r2SCAN+rVV10 run on OH-terminated amorphous SiO2 (4.1 OH nm⁻²), reaction O-H* + MoO2Cl2 → O-MoO2Cl* + HCl at a full inhibitor layer of aniline (bound by aniline + OH* → C6H6N* + H2O; 3.4 per nm²), less one molecule per cell,, 1.45 nm² cell (remark: one patch of a glass that a learned potential made; the slab has a lower form) finished: reacting H-Cl distance at the transition state = 1.71 Å, reacting Mo-O distance at the transition state = 2.04 Å, reacting O-H distance at the transition state (shortest of 3) = 0.99 Å, reacting O-H distance at the transition state (longest of 3) = 1.87 Å, reacting Mo-Cl distance at the transition state = 2.53 Å